Calculated properties

PBEsol run on Zn on the Mo site at the (112)[1-10] symmetric tilt grain boundary in C11b MoSi₂, 1 solute atom per 0.82 nm² (remark: not checked against measurements) finished: min E_seg vs. substitutional solute in bulk MoSi₂ (E_seg < 0: segregation favored) = -0.79 eV